Calculated properties

initially unpassivated ruthenium (10-10) surface with nitrogen adsorbed to an areal density of 1.1 atoms/nm², removal of one surface atom as Ru(g), cell area 0.92 nm²; rev-vdW-DF2//r2SCAN+rVV10 (remark: not checked against measurements; an upper bound; its electronic state is in doubt; r2SCAN+rVV10's magnetism here may be an artefact); removal energy at the easiest site found, with any ligands taken from the surface 8.52 eV
H-terminated Ge(111) (one H per top Ge atom) with 2.4 H per nm² replaced by Cl, removal of one surface atom as GeCl2(g), cell area 1.25 nm²; RPBE//r2SCAN+rVV10 (remark: not checked against measurements; an upper bound); removal energy at the easiest site found, with any ligands taken from the surface 2.95 eV
initially bare diamond(100), with symmetric dimers (2×1), after adsorbing 4.0 HCl per nm², removal of one surface atom as CCl(g), cell area 1.01 nm²; r2SCAN+rVV10 (remark: not checked against measurements; an upper bound; its electronic state is in doubt; r2SCAN+rVV10's magnetism here may be an artefact); removal energy at the easiest site found, with any ligands taken from the surface 8.64 eV
I adsorbed on clean InP(110), coverage 10.9 nm⁻², removal of one surface atom as InI(g), cell area 1.47 nm²; RPBE//r2SCAN+rVV10 (remark: not checked against measurements; a rebuilt layer, which a real surface needn't reach; an upper bound); removal energy at the easiest site found, with any ligands taken from the surface 0.60 eV
α-quartz SiO2(0001) carrying 9.7 F/nm², where 4.2 O/nm² were each replaced by 2 F, removal of one surface atom as SiF4(g), cell area 1.44 nm²; RPBE//r2SCAN+rVV10 (remark: not checked against measurements; an upper bound); removal energy at the easiest site found, with any ligands taken from the surface 0.50 eV
HBr-adsorbed anatase TiO2(001) (7.0 HBr/nm², initially bare), removal of one surface atom as TiBr4(g), cell area 1.28 nm²; rev-vdW-DF2//r2SCAN+rVV10 (remark: not checked against measurements; a rebuilt layer, which a real surface needn't reach; an upper bound; the starting surface has a lower form); removal energy at the easiest site found, with any ligands taken from the surface 1.91 eV
initially bare tetragonal SrTiO3(001), SrO-ended, after replacing 5.0 O per nm² by 2 F each, removal of one surface atom as TiF4(g), 1.21 nm² cell; rev-vdW-DF2//r2SCAN+rVV10 (remark: not checked against measurements; a rebuilt layer, which a real surface needn't reach; an upper bound); removal energy at the easiest site found, with any ligands taken from the surface 6.75 eV
H-terminated 4H-SiC(0001) (one H per top Si) with 1.0 H per nm² replaced by Cl, removal of one surface atom as SiCl(g), cell area 0.98 nm²; HSE06//r2SCAN+rVV10 (remark: not checked against measurements; an upper bound; on the hexagonally stacked one of this polytype's two terraces); removal energy at the easiest site found, with any ligands taken from the surface 9.38 eV